r²SCAN predicts that Ta₅NbC₆ (P-62m) has an enthalpy of formation of -0.2 eV/atom.
HSE06 gives GaAl5N3As3 (P3m1) (remark: doubtful: it includes the strain energy of another functional's geometry) an enthalpy of formation of -0.6 eV/atom.
r2SCAN+SOC predicts that ordered Mg₀.₂₅Zn₀.₇₅Se₀.₅Te₀.₅ (Pm) (remark: doubtful: it includes the strain energy of another functional's geometry) has an enthalpy of formation of -0.8 eV/atom.
r2SCAN+SOC gives In₂GaTeSe₂ (P3m1) (remark: doubtful: it includes the strain energy of another functional's geometry) an enthalpy of formation of -0.6 eV/atom.
PBEsol predicts that ordered In₀.₂₅Al₀.₇₅Sb (Cm) has an enthalpy of formation of -0.1 eV/atom.
PBEsol+D3(BJ) gives SrMg₂BiSb (Cmcm) an enthalpy of formation of -0.6 eV/atom.
LDA gives MgOBr (C2/m) an enthalpy of formation of -1.8 eV/atom.
SG4 gives LiAgGa₂Se₄ (I-4) (remark: doubtful: it includes the strain energy of another functional's geometry) an enthalpy of formation of -0.6 eV/atom.
PBEsol gives Hf₂TaTi₃N₆ (R32) an enthalpy of formation of -1.7 eV/atom.
HSE06 predicts that TiNbMo₄ (F-43m) has an enthalpy of formation of 0.0 eV/atom.
r2SCAN+SOC gives ordered Mg₀.₅Zn₀.₅Cu (P4/mmm) an enthalpy of formation of -0.1 eV/atom.
PBEsol gives YNiGe2 (R-3m) an enthalpy of formation of -0.7 eV/atom.
PBEsol gives Sc₃In₂YN₆ (P-3m1) an enthalpy of formation of -1.2 eV/atom.
PBEsol predicts that Cd2ZrO4 (Imma) has an enthalpy of formation of -2.1 eV/atom.
RPA@r2SCAN predicts that NbCr2C2 (R-3m) has an enthalpy of formation of -0.2 eV/atom.
MS-PBEl predicts that Hf₂V₂C₃N (Pmmm) has an enthalpy of formation of -0.7 eV/atom.
AM05 gives ZrTeH₂ (R3m) an enthalpy of formation of -0.6 eV/atom.
MACE-MPA-0 (machine-learned potential) predicts that BaNiSn₂ (R-3m) has an enthalpy of formation of -0.5 eV/atom.
r2SCAN+SOC gives Au₂CuSn (P4/mmm) an enthalpy of formation of 0.0 eV/atom.
WC gives ZnZr₃Ti₂ (P4/mmm) an enthalpy of formation of 0.0 eV/atom.
AM05 gives MgRhZn (Pm) (remark: doubtful: it includes the strain energy of another functional's geometry) an enthalpy of formation of -0.3 eV/atom.
SevenNet-l3i5 (machine-learned potential) gives D03 Fe₃Ga (Fm-3m) an enthalpy of formation of -0.2 eV/atom.
HSE06 gives SrSc2O4 (Pnma) an enthalpy of formation of -3.5 eV/atom.
LDA gives Sr₂AlNbO₆ (Fm-3m) (remark: doubtful: it includes the strain energy of another functional's geometry) an enthalpy of formation of -3.4 eV/atom.